DFT results

orthorhombic Fe2TcTl [Cmcm, No. 63] by r²SCAN => formation energy 0.1 eV atom⁻¹